- gaseous B(CH2Ph)Cl2, name: (benzyl)dichloroborane: ωB97M-V//ωB97X-D3(BJ) B 2p weight in the excess-electron MO of the relaxed anion 52 %, Cl 3p weight in the excess-electron MO of the relaxed anion 17 %, B 2s weight in the excess-electron MO of the relaxed anion 12 %, C 2p weight in the excess-electron MO of the relaxed anion 7 %, portion of the geometry-optimised anion's extra-electron orbital falling outside the shells occupied in the free atoms 10 %, root-mean-square radius of the excess electron's orbital at the optimized anion geometry 2.0 angstrom
- gaseous BMeCl, name: chloro(methyl)boron: ωB97M-V//ωB97X-D3(BJ) B 2p weight in the excess-electron MO of the relaxed anion 40 %, B 2s weight in the excess-electron MO of the relaxed anion 31 %, Cl 3p weight in the excess-electron MO of the relaxed anion 8 %, H 1s weight in the excess-electron MO of the relaxed anion 5 %, portion of the geometry-optimised anion's extra-electron orbital falling outside the shells occupied in the free atoms 11 %, root-mean-square radius of the excess electron's orbital at the optimized anion geometry 1.9 angstrom
- gaseous BHF, name: fluorohydridoboron: ωB97M-V//ωB97X-D3(BJ) B 2p weight in the excess-electron MO of the relaxed anion 52 %, B 2s weight in the excess-electron MO of the relaxed anion 29 %, F 2p weight in the excess-electron MO of the relaxed anion 6 %, H 1s weight in the excess-electron MO of the relaxed anion 5 %, portion of the geometry-optimised anion's extra-electron orbital falling outside the shells occupied in the free atoms 8 %, root-mean-square radius of the excess electron's orbital at the optimized anion geometry 1.8 angstrom
- gaseous BH2(SiH3), name: (silyl)borane: ωB97M-V//ωB97X-D3(BJ) B 2p weight in the excess-electron MO of the relaxed anion 83 %, H 1s weight in the excess-electron MO of the relaxed anion 10 %, portion of the geometry-optimised anion's extra-electron orbital falling outside the shells occupied in the free atoms 4 %, root-mean-square radius of the excess electron's orbital at the optimized anion geometry 1.9 angstrom